DFT results

1. Na₃USe₄ (space group Cmmm): r2SCAN+rVV10 electron effective mass along c 3.2 m_e, effective electron mass in the a direction 18 m_e, effective electron mass in the b direction 21 m_e
2. Y$_{2}$NiCoO$_{6}$ (space group P2$_{1}$/c): r2SCAN+U electric field gradient (EFG) V$_{zz}$ at yttrium nuclei -6.55 ×10²¹ V/m², electric field gradient asymmetry η at the yttrium nucleus 0.15, electric field gradient (EFG) V$_{zz}$ at nickel nuclei 1.75 ×10²¹ V/m², electric field gradient asymmetry η at the nickel nucleus 1, magnitude of the Ni quadrupole coupling constant 6.86 MHz, highest nuclear quadrupole resonance frequency of nickel 3.96 MHz
3. Sr$_{2}$YGeS$_{5}$ (space group Cmc2$_{1}$): r²SCAN compression modulus 46 GPa
4. MgAg$_{3}$Ga$_{2}$ (space group Cmmm): r²SCAN CIE 1976 lightness 88, color coordinate a* 1, CIELAB b* 2, chroma (C*$_{ab}$) 2
5. Eu$_{2}$NH (space group R$\bar{3}$m): r²SCAN orbital-resolved DOS at E$_{F}$ for Eu 5d (eV⁻¹ per Eu atom) 0.17, orbital-resolved DOS at E$_{F}$ for Eu 4f (eV⁻¹ per Eu atom) 1.35, orbital-resolved DOS at E$_{F}$ for N 2p (eV⁻¹ per N atom) 0.16, orbital-resolved DOS at E$_{F}$ for H 1s (eV⁻¹ per H atom) 0.012
6. NbW$_{2}$ (space group Fmmm): r²SCAN unscreened free-electron (Drude) plasma energy 7.22 eV, minimum principal-axis bare plasma energy ħω_p,min 6.94 eV, lowest-energy plasmon 10.53 eV, plasmonic quality factor −ε$_{1}$/ε$_{2}$ at 633 nm 0.16, total solar absorptance of an opaque surface 35 %, fraction of daylight transmitted by a 10-nm-thick film 20 %
7. UPtGe (space group Imm2): r²SCAN real part ε$_{1}$ of the complex permittivity for 633 nm light 7.7, ε$_{2}$ at 633 nm 21
8. GaHf5S8 (space group C2/m): r²SCAN interband ε$_{2}$ at 0.5 eV 37, interband ε$_{2}$ at 0.75 eV 22, interband ε$_{2}$ at 1 eV 18, interband ε$_{2}$ at 1.25 eV 14, interband ε$_{2}$ at 1.5 eV 11, interband ε$_{2}$ at 2 eV 4.3